Calculated properties

r2SCAN predicts that ZrN (#225) (under uniaxial compression along [110], all other stress components relaxed) (remark: past the first instability in r2SCAN) has a distance between the Zr-N neighbours that the load stretches most (at 30% compressive strain) of 2.353 Å.